1. Hf3Te (I-4), (110) surface, 7.9 Å film: MS1 workfunction 3.81 eV
2. Al7P4As3 (C2), Se_P (site 2 of 2), 1 of 8 replaced: r2SCAN a 12.46 Å, b 5.560 Å, length of lattice vector c 8.788 Å, average of the 4 shortest interatomic distances from the doping site 2.531 Å, relative change in mean atomic volume 0.437 %
3. Ta2NbB6 (P-31m), V_B^{0}, supercell size: 27 atoms: PBEsol electronic DOS in a window of about ±0.4 eV centered on the Fermi energy 0.263 states/eV per atom
4. Ni2Sn (P63/mmc): r2SCAN electronic DOS in a window of about ±0.4 eV centered on the Fermi energy 0.578 states/eV per atom
5. HgZn3S4 (P-43m), Cl_S, Cl doping level: 12.5%: r2SCAN a 5.592 Å, average of the 4 shortest interatomic distances from the doping site 2.604 Å, relative change in mean atomic volume 3.910 %
6. Ba3As(11-20) (R-3m), 9.2 Å slab: HSE12s calculated band gap 0.00 eV
7. Cd7Se6Te (R3m): LAK calculated largest spacing between adjacent energy levels near the Fermi level 0.652 eV, calculated gap between the highest occupied and lowest unoccupied levels 0.652 eV
8. VAlO3(100) (P21/m), 9.8 Å slab: r2SCAN+D3(BJ)-ATM (remark: not the ground state) largest local spin magnetic moment μ_spin 1.695 Bohr magnetons
9. La3PSe2 (C2/m): PBEsol electronic DOS in a window of about ±0.4 eV centered on the Fermi energy 0.465 states/eV per atom, polycrystalline shear modulus in the Voigt-Reuss-Hill approximation 40.96 GPa, VRH Young's modulus 104.4 GPa, Poisson's ratio (Hill) 0.274, speed of sound (longitudinal, polycrystalline) 4.614 km s⁻¹, vt (polycrystal) 2.574 km s⁻¹
10. 4Hb-tantalum diselenide: rev-vdW-DF2 electronic DOS in a window of about ±0.4 eV centered on the Fermi energy 0.553 states/eV per atom
11. RhCo2NiAl4 (R-3m), Pb_Al (8-fold site), Pb doping level: 3.57%: PBEsol electronic DOS in a window of about ±0.4 eV centered on the Fermi energy 0.507 states/eV per atom, spin polarization near the Fermi level 0.70 %, net spin magnetization integrated over the cell 9.213 Bohr magnetons, largest local spin magnetic moment μ_spin 0.541 Bohr magnetons
12. SrNi4P2(001) (P42/mnm), 7.0 Å slab: vdW-DF-cx calculated band gap 0.00 eV